First-principles data

[HSE06 on r²SCAN geometries] a-InGaZnO₄ (low density, 4.75 g/cc), O vacancy (charge +1; the missing O was bonded to 3 In and 1 Ga; nearest metals In at 2.3 Å, Ga at 2.3 Å, In at 2.4 Å, In at 2.5 Å and In at 3.6 Å) (remark: not checked against measurements; a learned potential made the glass; this form is never the stable one in HSE06): standard deviation of the whole ESR pattern from In, Ga and H hyperfine splittings = 287.9 mT, standard deviation of the whole ESR pattern from In, Ga and H hyperfine splittings (without the nucleus that adds most) = 110.0 mT, participation ratio of the spin (as a share of a cell of about 170 atoms) = 0.052